DFT results

Ta2Pd in P4/nmm, at 2 GPa by CHGNet 0.3.0 (machine-learned potential) -> lowest optical phonon frequency at Γ (imaginary shown as negative) 60.58 cm⁻¹
SnAuSb$_2$ in Cmmm, pressurized to 2 GPa by PET-OMat-S (machine-learned potential) -> lowest optical phonon frequency at Γ (imaginary shown as negative) 57.68 cm⁻¹
palladium(IV) fluoride in Fdd2, +2.4% biaxial strain parallel to (001), zero out-of-plane strain by r2SCAN+D3(BJ)-ATM -> lowest optical phonon frequency at Γ (imaginary shown as negative) 54.49 cm⁻¹
ordered AlAs$_{0.5}$Sb$_{0.5}$ in Pmn2$_1$ by r2SCAN -> lowest optical phonon frequency at Γ (imaginary shown as negative) 52.06 cm⁻¹, isotropic average of the lattice thermal conductivity tensor at room temperature 36.42 W/m·K, average lattice thermal conductivity of the isotopically pure crystal at room temperature 37.22 W/m·K
GeIBr$_2$ in C2/m, pressurized to 4 GPa by rVV10 -> lowest optical phonon frequency at Γ (imaginary shown as negative) 32.39 cm⁻¹
RbBa2TaO5 in Immm by r2SCAN -> lowest optical phonon frequency at Γ (imaginary shown as negative) 57.13 cm⁻¹, average ε$_∞$ 3.858, directionally averaged long-wavelength refractive index 1.964
Si$_5$C$_3$Ge$_2$ in I$\bar{4}$m2, -0.8% isotropic strain within the (001) plane by PET-OMAD-S (machine-learned potential) -> lowest optical phonon frequency at Γ (imaginary shown as negative) 73.51 cm⁻¹
1T-palladium diselenide, ε_[0001] = +2%, uniaxial by LDA -> lowest optical phonon frequency at Γ (imaginary shown as negative) 119.7 cm⁻¹